Calculated properties

Calculations on SrP2N4 (space group P2_1, #4) with r²SCAN yield a ρ_calc of 3.98 g/cm³, an E_hull (compound itself excluded from the hull) of 34 meV/atom and an E_coh per atom of 4.98 eV atom⁻¹.